Calculated properties

| Compound | Symmetry | Functional | Result |
|---|---|---|---|
| La4RhPtTe2 | P2/m | r²SCAN+rVV10 | volume per atom 30 Å³/atom |
| AcPdSb | P63/mmc | r²SCAN+rVV10 | reflectance dip wavelength 450 nm; reflectivity at the dip 35 % |
| monoclinic VMn2As4 | C2/m | r2SCAN meta-GGA | plasma frequency 2.83 eV; root-mean-square Fermi velocity 4.42 ×10⁵ m/s; product of electrical resistivity ρ and carrier mean free path λ 28.2 ×10⁻¹⁶ Ω m²; minimum unscreened plasma frequency 1.47 eV; Drude plasma energy (maximum over directions) 3.65 eV; ρλ along the most favorable axis 16.6 ×10⁻¹⁶ Ω m² |
| SrCu3Zr4O12 | Im-3 | r²SCAN+U | EFG Vzz (Sr) 0.00 ×10²¹ V/m²; EFG Vzz (Cu) -11.1 ×10²¹ V/m²; electric field gradient asymmetry η at the copper nucleus 0.19; absolute value of the nuclear quadrupole coupling constant of copper 58.9 MHz; highest pure quadrupole resonance frequency of copper 29.6 MHz; EFG Vzz (Zr) -0.27 ×10²¹ V/m² |
| triclinic C8H14ClN3O4 | P-1 | r²SCAN+rVV10 | me* 8.40 m0 |
| orthorhombic Ca2ZnAsP | Cmc2_1 | r2SCAN meta-GGA | average Bader charge of Ca 1.43 e; average Bader charge of Zn 0.40 e; average Bader charge of As -1.64 e; average Bader charge of P -1.62 e |
| tetragonal CoPt6Cu | P4/mmm | r2SCAN meta-GGA | EFG Vzz (Co) -0.74 ×10²¹ V/m²; electric field gradient asymmetry η at the cobalt nucleus 0.13; absolute value of the nuclear quadrupole coupling constant of cobalt 7.56 MHz; highest pure quadrupole resonance frequency of cobalt 1.62 MHz |
| orthorhombic La3Rh7P2 | Cmmm | r2SCAN meta-GGA | average Bader volume per La atom 19.2 Å³; average Bader volume per Rh atom 18.8 Å³; average Bader volume per P atom 13.8 Å³ |
| C15H21N2P | P-1 | r²SCAN+rVV10 | electron DOS effective mass 6.2 m0; effective conduction band density of states (300 K) 3.9e+20 per cm³; CB1–CB2 separation 0.02 eV; hole eff. mass 31 m0; m*_DOS,h 13 m0; valence-band effective DOS at 300 K 1.2e+21 per cm³ |
| orthorhombic FeRu6Al5 | Cmmm | r2SCAN meta-GGA | enthalpy of formation -0.6 eV atom⁻¹ |
| monoclinic GdY3Au4 | Pm | r2SCAN meta-GGA | 5d-projected electron count per Gd site in the occupied bands 2.2; band center ε_5d − EF of occupied Gd states -2.44 eV; 4f-projected electron count per Gd site in the occupied bands 7.1; band center ε_4f − EF of occupied Gd states -5.74 eV; 4d-projected electron count per Y site in the occupied bands 2.1; band center ε_4d − EF of occupied Y states -2.42 eV |
| orthorhombic Y5Zr | Amm2 | r2SCAN meta-GGA | μ_Zr 0.14 μ_B |